DFT results

Within r2SCAN, Ge_Ga near the SiO2/GaN polar-face interfaces (3.2 Å into the GaN from interface 1, the Ga face, (0001), of GaN against SiO2) (remark: one site in one model; shallow levels aren't counted) is found to have an energetically favoured charge state with EF at the top of the GaN valence band of 1 e and a charge state with the lowest formation energy for EF at the CBM of GaN of 0.00 e.